Calculated properties

DFT-PBE predicts that Ge2InSbTe5 (Cm, no. 8) (+4.5% (100) biaxial strain, out-of-plane dimension fixed) has an elastic strain energy of 22.62 meV per atom and an average in-plane stress (tensile positive) of 2.107 GPa.
DFT-r2SCAN predicts that LaNiCdSi (Cmmm, no. 65) has a volume per atom of 20 Å³ per atom.
GFN1-xTB (tight binding) gives ordered Mo0.5W0.5Se2 (P-3m1, no. 164) a volume per atom of 19 Å³ per atom.
DFT-PBEsol predicts that HfGeTi2O8 (P2, no. 3) (same cell size and shape as HfZrTi2O8) (remark: without LO-TO splitting) has a highest-frequency Γ mode without LO–TO splitting of 750 cm⁻¹.
DFT-PBEsol gives ordered Sc0.75Al0.25N (Cmmm, no. 65) a shear modulus (VRH average) of 159.8 GPa, a Hill-averaged Young's modulus of 385.9 GPa, a νH of 0.207, a polycrystalline longitudinal sound velocity of 10.04 km s⁻¹, a transverse wave speed cT in a polycrystalline solid of 6.101 km s⁻¹ and a Debye temperature from elastic wave velocities of 915.5 K.
TPSS gives L12 Ni3Mn (Pm-3m) (remark: doubtful) a mean carrier speed at the Fermi energy of 2.622 10⁵ m/s.
DFT-PBEsol gives AlNi (R-3m, no. 166) a near-Fermi-level density of states (DOS, window half-width ≈ 0.2 eV) of 0.393 states/eV per atom.
DFT (LDA) gives ordered In0.75Al0.25N (Pm, no. 6) (-1% [100] uniaxial strain) a calculated bandgap of 0.4 eV.
DFT-PBE predicts that Mg2Co5NiB2 (P4/mbm) has a ΔEf of -0.1 eV atom⁻¹.
DFT-PBEsol gives hcp Nb (P63/mmc) a near-Fermi-level density of states (DOS, window half-width ≈ 0.2 eV) of 1.335 states/eV per atom and a mean carrier speed at the Fermi energy of 5.073 10⁵ m/s.
DFT-PBEsol predicts that La2RuAlO6 (P4/mmm) (at 5 GPa) has a unit-cell parameter a of 3.825 Å, a cell length c of 7.633 Å, a mass density of 7.464 g/cm³, a mean NN distance of 2.041 Å, a shortest La–X distance (X in the first shell) of 2.685 Å and a distance from La to its farthest first-shell neighbor of 2.718 Å.
WC predicts that FeCo2Pt2 (I4/mmm) has a total magnetic moment per atom of 1.4 μ_B/atom.
optB86b-vdW gives perovskite-type Mn4C (-3% biaxial strain parallel to (111)) (remark: doubtful) a near-Fermi-level density of states (DOS, window half-width ≈ 0.2 eV) of 0.843 states/eV per atom, a spin polarization near EF of 49.69 %, a maximum spin magnetic moment on a single atom of 2.993 μ_B, an elastic strain energy of 26.94 meV per atom and an average in-plane stress (tensile positive) of -14.13 GPa.
PBE+D3(BJ) gives ordered In0.5Ga0.5S0.5Se0.5 (R3m, no. 160) (+1.6% biaxial strain parallel to (0001)) a calculated smallest direct gap of 0.448 eV.
DFT-r2SCAN gives PtPb4C4Sn (P3m1) a calculated bandgap of 0.0 eV.
DFT-PBE predicts that δ′-NbN (P63/mmc) has a unit-cell parameter a of 2.984 Å, a cell length c of 5.567 Å, a mass density of 8.273 g/cm³ and a mean NN distance of 2.215 Å. Experiment gives it a = 2.968, c = 5.535 Å (δ (NbN II), hexagonal, X-ray powder diffraction). Experiment gives NbN (hexagonal) a density of 8.43 g/cm³.